First-principles data

orthorhombic AgAu2PS4 in I222, orthorhombic / r2SCAN+rVV10 (remark: has imaginary modes; without LO-TO splitting) / highest phonon wavenumber at q = 0 (without LO–TO splitting) 521 1/cm
wollastonite-1A (CaSiO3) / r2SCAN meta-GGA (remark: without LO-TO splitting) / highest phonon wavenumber at q = 0 (without LO–TO splitting) 1070 1/cm